## free-standing (101) slab of tetragonal (P42/nmc) Hf₀.₅Zr₀.₅O₂ with 6 cation layers, indexed on a 3.6 × 3.6 × 5.2 Å cell, Hf and Zr in alternate planes, 1×2 cell, bare, doped with 2 Y for Hf and 1 O vacancy per 90 Å² cell, dopants in the second cation layer at the face with the lower vacuum level before doping
PBEsol on r2SCAN+rVV10 geometries results
remark: the same calculation in r2SCAN+rVV10 missed its lab check
ΔE_seg of Y from the middle of the slab (favorable if < 0): -0.479 eV per Y